- Zr4Ag (space group C2/m): PET-OMAD-S (machine-learned potential) lowest q = 0 optical phonon frequency ν_opt (minus sign if imaginary) 88.77 cm⁻¹
- Sc2CdGa2 (space group P4/mbm): HISS lowest q = 0 optical phonon frequency ν_opt (minus sign if imaginary) 55.49 cm⁻¹
- ordered Hg0.5Cd0.5S0.75Te0.25 (space group P4mm): MACE-MPA-0 (machine-learned potential) lowest q = 0 optical phonon frequency ν_opt (minus sign if imaginary) 16.95 cm⁻¹
- NaBa2O6Br (space group Fm-3m), lattice fixed to that of NaBa2O6I: GGA-PBEsol lowest q = 0 optical phonon frequency ν_opt (minus sign if imaginary) 69.52 cm⁻¹, refractive index difference ne − no 0.000
- KInBr3 (space group R3): GGA-PBEsol lowest q = 0 optical phonon frequency ν_opt (minus sign if imaginary) 34.38 cm⁻¹, ε∞ (isotropic average) 4.705, directionally averaged long-wavelength refractive index 2.169
- Cs4CdZnGe2 (space group C2/m): MACE-MPA-0 (machine-learned potential) lowest q = 0 optical phonon frequency ν_opt (minus sign if imaginary) 26.55 cm⁻¹
- ZrCoNi6 (space group P4/mmm): MACE-MPA-0 (machine-learned potential) lowest q = 0 optical phonon frequency ν_opt (minus sign if imaginary) 116.3 cm⁻¹
- NbCu2Co (space group P4/mmm): GGA-PBEsol lowest q = 0 optical phonon frequency ν_opt (minus sign if imaginary) 111.4 cm⁻¹
- ScSeTe (space group P-1): GGA-PBEsol lowest q = 0 optical phonon frequency ν_opt (minus sign if imaginary) 59.41 cm⁻¹
- HfV2Te4 (space group Cm): MACE-MPA-0 (machine-learned potential) lowest q = 0 optical phonon frequency ν_opt (minus sign if imaginary) 56.54 cm⁻¹
- Nb5Pb (space group Cmmm): GGA-PBEsol lowest q = 0 optical phonon frequency ν_opt (minus sign if imaginary) 81.09 cm⁻¹
- ordered Hg0.5Zn0.5S (space group P6_3mc), lattice fixed to that of HgZnSe2: PET-OMat-S (machine-learned potential) lowest q = 0 optical phonon frequency ν_opt (minus sign if imaginary) 25.81 cm⁻¹
- Mg6TiO8 (space group Fm-3m), +2% uniaxial strain along [001], other dimensions held: r²SCAN lowest q = 0 optical phonon frequency ν_opt (minus sign if imaginary) 181.4 cm⁻¹
- CoPt6Cu5 (space group Immm): EAM (force field) lowest q = 0 optical phonon frequency ν_opt (minus sign if imaginary) 68.07 cm⁻¹
- Ba2Zn2Pb (space group C2/c): PET-OMAD-S (machine-learned potential) lowest q = 0 optical phonon frequency ν_opt (minus sign if imaginary) 38.60 cm⁻¹
- YbAg2 (space group Fd-3m): GGA-PBEsol lowest q = 0 optical phonon frequency ν_opt (minus sign if imaginary) 59.21 cm⁻¹
- HfPd2In (space group P4/mmm), +1.6% isotropic strain within the (001) plane: r²SCAN lowest q = 0 optical phonon frequency ν_opt (minus sign if imaginary) 81.72 cm⁻¹
- CePd2In (space group Fm-3m): SevenNet-0 (machine-learned potential) lowest q = 0 optical phonon frequency ν_opt (minus sign if imaginary) 52.58 cm⁻¹
- C4H8N2OS (space group P2_1/c), at 4 GPa: r²SCAN+D3(BJ) lowest q = 0 optical phonon frequency ν_opt (minus sign if imaginary) 69.36 cm⁻¹
- Zr3Ir2RhAl3 (space group P-62m): PET-MAD-S 1.6 (machine-learned potential) lowest q = 0 optical phonon frequency ν_opt (minus sign if imaginary) 122.5 cm⁻¹
- Sr2TiNbO6 (space group I4/m): MACE-MPA-0 (machine-learned potential) lowest q = 0 optical phonon frequency ν_opt (minus sign if imaginary) -28.59 cm⁻¹
- Ti4TaC5 (space group I4/m): HSE06 lowest q = 0 optical phonon frequency ν_opt (minus sign if imaginary) 215.5 cm⁻¹
- TiSe2, free-standing 2D crystal: LDA lowest q = 0 optical phonon frequency ν_opt (minus sign if imaginary) 139.4 cm⁻¹
- ZrAgAl (space group Imma): EAM (force field) lowest q = 0 optical phonon frequency ν_opt (minus sign if imaginary) 60.16 cm⁻¹
- Sr2LiAgP2 (space group Pmm2): GGA-PBEsol lowest q = 0 optical phonon frequency ν_opt (minus sign if imaginary) 49.12 cm⁻¹
- Ga5AlP2As4 (space group Pmm2): GFN1-xTB (tight binding) lowest q = 0 optical phonon frequency ν_opt (minus sign if imaginary) 47.95 cm⁻¹
- CsNaLiSb (space group P2_1/m): GGA-PBEsol lowest q = 0 optical phonon frequency ν_opt (minus sign if imaginary) 41.34 cm⁻¹
- Ba3SrNi2As2O12 (space group P-4m2): CHGNet 0.3.0 (machine-learned potential) lowest q = 0 optical phonon frequency ν_opt (minus sign if imaginary) 52.73 cm⁻¹
- Ca2ZnGe (space group Fm-3m): GGA-PBEsol lowest q = 0 optical phonon frequency ν_opt (minus sign if imaginary) 96.59 cm⁻¹
- In3Al2As5 (space group R-3m): PET-MAD-S 1.6 (machine-learned potential) lowest q = 0 optical phonon frequency ν_opt (minus sign if imaginary) 42.60 cm⁻¹
- ScBiS3 (space group R3c): PET-OMAD-S (machine-learned potential) lowest q = 0 optical phonon frequency ν_opt (minus sign if imaginary) 57.25 cm⁻¹
- SnBi2PbO6 (space group R3): MACE-MPA-0 (machine-learned potential) lowest q = 0 optical phonon frequency ν_opt (minus sign if imaginary) 35.75 cm⁻¹